First-principles data

* BN on ZrSeS: r²SCAN+rVV10 binding energy Eb 15.1 meV/Å², d_int 3.36 Å, interface dipole barrier -0.168 eV
* TiNBr/WSi2N4 vdW heterojunction: r²SCAN+rVV10 (remark: unreliable, as it has next to no gap) binding energy Eb 15.9 meV/Å², d_int 3.38 Å, interface dipole barrier 0.515 eV
* Mo0.5W0.5Te2 on SiH: r²SCAN+rVV10 binding energy Eb 9.74 meV/Å², d_int 2.94 Å, interface dipole barrier 0.0189 eV
* MgAl2S4/PtTeSe vdW heterojunction: r²SCAN+rVV10 binding energy Eb 13.1 meV/Å², d_int 3.49 Å, interface dipole barrier -0.175 eV
* ZnPS3/GaGeTe vdW heterojunction: r²SCAN+rVV10 binding energy Eb 12.9 meV/Å², d_int 3.69 Å, interface dipole barrier -0.0255 eV
* LaOCl on Cu2WS4: r²SCAN+rVV10 binding energy Eb 10.3 meV/Å², d_int 3.26 Å, interface dipole barrier -0.0443 eV
* CaFI on GeH: r²SCAN+rVV10 binding energy Eb 7.11 meV/Å², d_int 2.89 Å, interface dipole barrier -0.0251 eV
* YOI/MoTe2 vdW heterojunction: r²SCAN+rVV10 binding energy Eb 13.1 meV/Å², d_int 3.90 Å, interface dipole barrier -0.107 eV
* SnSe2/MoO3 vdW heterojunction: r²SCAN+rVV10 (remark: unreliable, as it has next to no gap) binding energy Eb 9.15 meV/Å², d_int 3.03 Å, interface dipole barrier -0.641 eV
* LaOCl on arsenene: r²SCAN+rVV10 binding energy Eb 10.6 meV/Å², d_int 3.48 Å, interface dipole barrier -0.0988 eV
* BiClTe on MoSe2: r²SCAN+rVV10 binding energy Eb 13.8 meV/Å², d_int 3.66 Å, interface dipole barrier -0.0159 eV
* MoTe2/PtS2 vdW heterojunction: r²SCAN+rVV10 binding energy Eb 16.1 meV/Å², d_int 3.59 Å, interface dipole barrier -0.195 eV
* MoSi2N4 on SnS2: r²SCAN+rVV10 binding energy Eb 16.1 meV/Å², d_int 3.36 Å, interface dipole barrier -0.0881 eV
* WSe2/PtTe2 vdW heterojunction: r²SCAN+rVV10 binding energy Eb 15.7 meV/Å², d_int 3.65 Å, interface dipole barrier 0.00946 eV
* ZrSe2/SiH vdW heterojunction: r²SCAN+rVV10 binding energy Eb 8.71 meV/Å², d_int 2.71 Å, interface dipole barrier 0.0416 eV
* GaSe on BiOBr: r²SCAN+rVV10 binding energy Eb 11.5 meV/Å², d_int 3.54 Å